First-principles data

We ran GGA-PBEsol on SrMgZn2 in R-3m and found that its Debye characteristic temperature from elastic data is 233.8 K.
We ran r²SCAN on Mg4PtAgGe2 in P-6m2 and found that its volume is 19 A^3/atom.
We ran HSE on CaFe2Al3 in P4/mmm (+1.12% shear, axes [110] and [001]) and found that its net magnetization is 0.9 μB per atom.
When CrMn2Ni in Fm-3m is calculated with GGA-PBEsol (remark: doubtful), the volume is 11 A^3/atom.